DFT (r2SCAN) predicts that a Pd interstitial defect in V2AlC (No. 194) has a magnetic moment of Pd of 0 μB, a relaxation volume of 18.0 Å³, a shortest Pd-Al distance of 2.19 Å and a shortest Pd-V distance of 2.74 Å.